Calculated properties

1. rhodium dioxide (RhO2) (Pa-3), (111) surface, 8.3 Å film: DFT-PBEsol surface energy per unit area 1.51 J/m2
2. NaLuSe2 (R-3m), (11-20) surface, 6.0 Å film: hybrid DFT (HSE06) surface energy per unit area 0.84 J/m2
3. InNb5(110) surface (P4/mmm), 7.2 Å film: hybrid DFT (HSE06) (remark: doubtful: it includes the strain energy of another functional's geometry) surface energy per unit area 2.21 J/m2
4. Ga2Pt4Sr(001) surface (P4_2/mnm), 8.0 Å film: MACE-MPA-0 (machine-learned potential) surface energy per unit area 1.29 J/m2
5. AlCu6Co(11-20) surface (R-3m), 10.1 Å film: HISS (remark: doubtful: it includes the strain energy of another functional's geometry) surface energy per unit area 1.52 J/m2
6. Mn2LuGe2(100) surface (I4/mmm), 7.7 Å film: DFT (r2SCAN) (remark: doubtful) surface energy per unit area 1.52 J/m2
7. Pd2Ge3(001) surface (Pnma), 9.5 Å film: PET-OMat-S (machine-learned potential) surface energy per unit area 0.86 J/m2
8. Zn5MgO6(100) surface (C2/m), 12.8 Å film: DFT-PBEsol surface energy per unit area 0.78 J/m2